DFT results

When Au4BrCl3 [Imm2] is calculated with DFT (PBEsol), the average nearest-neighbor distance around Br (CN = 2) is 2.402 Å. We ran r2SCAN meta-GGA on ordered CdBiS2I0.5Br0.5 [Cm] and found that its average nearest-neighbor distance around Br (CN = 2) is 2.758 Å and its average nearest-neighbor distance around I (CN = 2) is 2.955 Å. We ran r2SCAN+D3(BJ) on Be2Br3Cl [Cm] and found that its average nearest-neighbor distance around Br (CN = 2) is 2.189 Å and its average nearest-neighbor distance around Cl (CN = 2) is 2.025 Å. We ran DFT (PBEsol) on Y2PBrCl2 [Pmmm] and found that its average nearest-neighbor distance around Br (CN = 2) is 2.693 Å. We ran PBE+D3(BJ) on Be2IBr3 [Cm] and found that its average nearest-neighbor distance around Br (CN = 2) is 2.190 Å and its average nearest-neighbor distance around I (CN = 2) is 2.409 Å.